Simulation summary

Compound, Case, Functional, Remark, E_ads for reactive adsorption from the gas phase (negative if exothermic) [eV]
atomic H adsorbed on α-cristobalite SiO2(101) with 4.9 OCH3 per nm², "coverage 0.61 per nm², reacted: CH4 (with CH3 from the surface, unbound)", ωB97M-V//r2SCAN+rVV10, not checked against measurements; other products may be lower, -1.59
"MeSH adsorbed on bare Si(100), with buckled dimers (p(2×2))", "coverage 0.85 per nm², reacted: split into CH3S (on Si) and H (on Si), 1 S-H bond opened", HSE06-D3//r2SCAN+rVV10, the same calculation in r2SCAN+rVV10 missed its lab check; other products may be lower, -2.78